DFT results

formula	space group	case	functional	remark	result
Ti2Rh2ZnCu	C2/m, No. 12	-	DFT (PBEsol)	-	E_form -0.51 eV atom⁻¹
LiMgLa2Ru2Si4	C222, No. 21	-	PET-OMat-S (machine-learned potential)	-	frequency of the lowest Γ-point optical mode (negative values denote imaginary frequencies) 84.14 cm^-1
Hf2V3Co	R-3m	at 15 GPa	DFT (r2SCAN)	-	unit-cell edge length a 4.955 Å; c-axis length 12.11 Å; mass density 11.00 g cm⁻³; average distance from each atom to its closest neighbor 2.613 Å; smallest first-neighbour distance of hafnium 2.891 Å; longest Hf–X distance (X = first-shell neighbor) 3.051 Å
ScB2N3	P-6m2, No. 187	-	r2SCAN+rVV10	-	mass density 3.021 g cm⁻³; average distance from each atom to its closest neighbor 1.661 Å; unit-cell edge length a 2.688 Å; c-axis length 19.08 Å; average of the 3 shortest interatomic distances from the Sc site 1.877 Å
CeInOSe2	P4/nmm, No. 129	-	DFT (PBEsol)	-	cell volume per atom 21.0 Å³/atom
Fe5Co2Ni	I4/mmm, No. 139	+2% equibiaxial strain in (001)	DFT (r2SCAN)	-	strain along the (001) plane normal -1.919 %
CuGePSe	R3m, No. 160	+1.5% equibiaxial strain in (10-10)	DFT (r2SCAN)	-	electronic density of states near the Fermi level (within about 0.2 eV) 0.140 states/eV per atom; E(ε) − E(0) 3.505 meV/atom; average in-plane stress (tensile positive) 1.961 GPa
Co3Cu7	Cm, No. 8	-	DFT (PBEsol)	-	average of the 12 shortest interatomic distances from the Co site 2.481 Å
Nb5Pt3	P-4m2, No. 115	-	DFT (PBEsol)	-	electronic density of states near the Fermi level (within about 0.2 eV) 1.198 states/eV per atom
HfMoW2Si4	Pmmm, No. 47	-	vdW-DF-cx	doubtful: it includes the strain energy of another functional's geometry	E_form -0.05 eV atom⁻¹
BaAl2Zr2O8	P-3, No. 147	-	SevenNet-l3i5 (machine-learned potential)	-	cell volume per atom 18.4 Å³/atom
MnPdNi4	F-43m, No. 216	AFM ↑↑↓↓	DFT (PBEsol)	-	electronic density of states near the Fermi level (within about 0.4 eV) 1.389 states/eV per atom; largest on-site spin moment 3.666 μB; energy relative to the ferromagnetically initialized state 21.67 meV per Mn atom
RbK4AuAs2	R-3m, No. 166	-	r2SCAN0	-	computed direct band gap 2.530 eV
LiHfPtGa	F-43m, No. 216	-	TASK	-	m_h* (harmonic average over directions) 0.510 m_e; optical transition energy (median) 4.095 eV
SiSb4Te7	P-3m1, No. 164	-	DFT (r2SCAN)	doubtful: the gap is so narrow that the bands may be inverted	electron band mass 0.11 m_e
AgMnInTe3	Cm	spins parallel	DFT-LDA	-	magnetic moment per atom 0.80 μB per atom